Computed values

Formula  Symmetry  Case  Functional  Remark  A_iso(¹⁷⁷Hf) [MHz]  ¹⁷⁷Hf dipolar HFC A_dip (A∥ = A_iso + 2A_dip) [MHz]
polar orthorhombic hafnia  Pca21  complex of Si at the Hf position and N at the O position (Si_{Hf}–N_{O}), charge 0, spin 1/2, on the O site with 3 Hf at a mean 2.10 Å, about C1 symmetry, nucleus: Hf with 6 O at 2.11 to 2.29 Å and 1 N at 2.29 Å, 2.29 Å from the atom with the most spin  r2SCAN on HSE06 geometries  this charge is never the stable one; the electron may be partly the host's own; the isotropic part lacks core polarization  -25.3  -0.67